- gas-phase reaction SiH3F → SiHF + H2: CCSD(T)//PBE0-D3(BJ) (remark: not checked against measurements) ΔH_r(T = 298 K) 202.5 kJ mol⁻¹
- gas-phase reaction Ta(OMe)5 + NH3 → Ta(NH2)(OMe)4 + MeOH: ωB97M(2)//PBE0-D3(BJ) (remark: not checked against measurements) 298 K reaction enthalpy 47.4 kJ mol⁻¹